* hexagonal La2O3 (P-3m1), Ge on La's site next to Hf on La's site, charge +2, atom: Ge with 4 O at 1.76 to 1.81 Å, part of the defect: PBEsol ΔSCF on r²SCAN geometries (remark: such values missed their lab check) Ge 2p core-level binding energy shift relative to substitutional Ge on the La site in charge state +1 0.03 eV
* coherent epitaxial Si₀.₅Ge₀.₅ film on Si(001), Ge atom (bonded to 3 Si at 2.37 to 2.40 Å and 1 Ge at 2.44 Å; 3.9 Å from the defect's centre; 4.9 Å into the Si0.5Ge0.5 from the interface) at a Ge vacancy (charge 0; 2.1 Å into the Si0.5Ge0.5 from the interface) in a stack: PBEsol ΔSCF on HSE06 geometries (remark: atoms' shifts narrowly missed their lab check; one small model of the interface) E_B(Ge 2p, with defect) − E_B(Ge 2p, same atom without defect) -0.11 eV, Ge 2p binding-energy shift excluding final-state screening, vs. the same atom with no defect -0.05 eV, final-state contribution to the Ge 2p core-level shift relative to the same atom without the defect -0.06 eV
* beta-Si₃N₄ (P6₃/m, hexagonal), vacancy–Ge complex (V_{N}–Ge_{Si}), charge +3, on the N site with 3 Si at 1.73 Å, atom: Ge with 3 N at 1.75 to 1.76 Å, part of the defect: HSE06 ΔSCF on r²SCAN geometries (remark: such values missed their lab check) Ge 2p core-level binding energy shift relative to substitutional Ge on the Si site in charge state 0 2.41 eV
* monoclinic ZrO₂ (P2₁/c, monoclinic), Mg–Ge complex (Mg_{Zr}–Ge_{Zr}), charge -2, atom: Ge with 6 O at 1.83 to 2.18 Å, part of the defect: HSE06 ΔSCF on r²SCAN geometries (remark: such values missed their lab check) Ge 2p core-level binding energy shift relative to substitutional Ge on the Zr site in charge state 0 -0.42 eV
* Ge(001)–GeO₂ interface, Ge atom (bonded to 4 O at 1.72 to 1.74 Å; 3.7 Å from the defect's centre; 3.1 Å into the amorphous GeO2 from the interface) at interstitial H (charge -1; 3.9 Å into the amorphous GeO2 from the interface) in a stack: HSE06 ΔSCF (remark: atoms' shifts narrowly missed their lab check; one small model of the interface; a bond of the stack has broken; includes this model's interface dipole) ΔE_B(Ge 2p) referenced to the mean E_B inside the Ge without the defect 1.88 eV
* HfO₂/SiO₂ gate stack on Si₀.₇₅Ge₀.₂₅(001) biaxially strained to Si, Ge atom (bonded to 2 Si at 2.33 to 2.38 Å, 1 Al at 2.38 Å and 1 Ge at 2.42 Å; bonded to the added Al; 1.8 Å into the Si0.75Ge0.25 from the Si0.75Ge0.25/SiO2 interface at the channel's lower face) at a Si dangling bond (backed by two Ge and one O) with Al in place of the Si (charge 0; 0.7 Å into the Si0.75Ge0.25 from the Si0.75Ge0.25/SiO2 interface at the channel's lower face) in a stack: r²SCAN ΔSCF on HSE06 geometries (remark: atoms' shifts narrowly missed their lab check; one small model of the interface; the alloy is an ordered stand-in) shift in the germanium 2p core-electron binding energy from its mean inside the pristine Si₀.₇₅Ge₀.₂₅ -0.26 eV
* C (Fd-3m), Ge on C's site next to Mg on C's site, charge 0, atom: Ge with 6 C at 1.86 to 2.33 Å and 1 Mg at 2.22 Å, part of the defect: PBEsol ΔSCF on r²SCAN geometries (remark: such values missed their lab check; one k-point can split like atoms by about 0.3 eV) Ge 2p core-level binding energy shift relative to substitutional Ge on the C site in charge state 0 -0.18 eV
* alpha-quartz GeO2 (P3121), vacancy of Ge next to a vacancy of O, charge -2, atom: Ge with 4 O at 1.68 to 1.81 Å, 3.0 Å from the defect: PBEsol ΔSCF on r²SCAN geometries (remark: such values missed their lab check; an unsure alignment) ΔBE(Ge 2p) vs. defect-free bulk -1.97 eV